DFT results

formula & system & method & remark & ⁶⁹Ga isotropic hyperfine coupling [MHz] & ⁶⁹Ga anisotropic hyperfine parameter b (A∥ = a + 2b) [MHz] \\
\hline
GaN & (In_Ga + Li_Ga) complex, charge 0, spin 1, about C1 symmetry, nucleus: Ga with 4 N at 1.92 to 1.94 Å, 1.94 Å from the atom with the most spin & r2SCAN on HSE06 geometries & the isotropic part lacks core polarization; in a test radical the isotropic part was over 25% off the all-electron value & -51.9 & 0.91 \\